Crystal  Method  Remark  Result
Fm3̄m TaC(100) on top of Ia3̄ In₂O₃(100)  r²SCAN+rVV10  this method failed a lab check: work of separation  interfacial work of separation 1.30 J/m²
Fm-3m NaBr(100) on Pm-3m KMnF3(100)  r²SCAN+rVV10  -  interfacial work of separation 0.671 J/m²; minimum atom–atom distance between film and substrate 2.50 Å; interface dipole (ID) 1.22 eV
P-31m Li2ZrF6(10-10) on P63mc AlN(10-10)  r²SCAN+rVV10  -  interfacial work of separation 1.29 J/m²; minimum atom–atom distance between film and substrate 1.90 Å; interface dipole (ID) -2.02 eV
F4̄3m ZnS(110) on top of I4̄2d CuAlS₂(110), fit 3  r²SCAN+rVV10  -  interfacial work of separation 0.296 J/m²; minimum atom–atom distance between film and substrate 2.34 Å; interface dipole (ID) -0.361 eV
Re(0001)/ZnO(101̄0) stack  r²SCAN+rVV10  this method failed a lab check: a work of adhesion's change between two substrates  interfacial work of separation 1.94 J/m²; W_ad (capped at 2γ_metal) 1.94 J/m²; wetting angle 113 degrees
Fm-3m Mg2Sn(111) on Cmc21 Zn2PN3(100)  r²SCAN+rVV10  -  interfacial work of separation 1.21 J/m²; minimum atom–atom distance between film and substrate 2.05 Å; interface dipole (ID) -0.665 eV
W(110)/Ti-terminated Ti₂AlC(0001) stack  r²SCAN+rVV10  -  interfacial work of separation 5.85 J/m²; W_ad (capped at 2γ_metal) 5.85 J/m²; wetting angle 60.3 degrees; interfacial separation 2.34 Å
C2/c YNbO4(010) on P63/mmc YCuO2(10-10)  r²SCAN+rVV10  -  interfacial work of separation 1.28 J/m²; minimum atom–atom distance between film and substrate 2.20 Å; interface dipole (ID) 0.856 eV
R-3c NdAlO3(0001) on R-3m B6O(0001)  r²SCAN+rVV10  -  interfacial work of separation 3.24 J/m²; minimum atom–atom distance between film and substrate 1.40 Å; interface dipole (ID) -0.968 eV
C2/c Ba₂ZnO₃(001) on top of I4₁/amd BaCu₂O₂(101)  r²SCAN+rVV10  -  interfacial work of separation 1.72 J/m²; minimum atom–atom distance between film and substrate 1.91 Å; interface dipole (ID) 0.696 eV
Fm3̄m Au(100) on top of Fm3̄m ScN(100)  r²SCAN+rVV10  this method failed a lab check: work of separation  interfacial work of separation 1.27 J/m²
Fm3̄m NaCl(100) on top of F4̄3m AlAs(100)  r²SCAN+rVV10  -  interfacial work of separation 0.474 J/m²; minimum atom–atom distance between film and substrate 2.82 Å; interface dipole (ID) -2.38 eV